1. cubic YbRhH3 [Pm-3m]: the free ion's multiplets free f ion's effective moment at 300 K 0.00 μB
2. cubic YbGa3 [Pm-3m]: the free ion's multiplets free f ion's effective moment at 300 K 4.5 μB
3. BaNdO(BO3) [P-6m2]: the free ion's multiplets free f ion's effective moment at 300 K 3.7 μB
4. orthorhombic Eu3Rh8B6 [Fmmm]: the free ion's multiplets free f ion's effective moment at 300 K 7.9 μB